DFT results

At the WC level, CaCdSn in P63mc, no. 186 shows a formation enthalpy of -0.60 eV per atom.